compound	symmetry	functional	result
Al2CuTh	Cmcm	DFT (r2SCAN)	magnetic moment 0.00 μB/atom
Mg3ZnS4	Pmn21	r2SCAN+rVV10	shear modulus 23 GPa; Young's modulus 61 GPa